First-principles data

At the WC level, monoclinic Nb<sub>6</sub>C<sub>5</sub> shows a D(E) averaged from about 0.4 eV below to about 0.4 eV above E<sub>F</sub> of 0.353 states/eV per atom.
At the DFT (PBE) level, monoclinic Au<sub>2</sub>PTe<sub>3</sub>I<sub>2</sub> (Pm, #6) ((001) biaxial strain, ε = -1%) shows a mean atomic volume of 30.4 Å³/atom.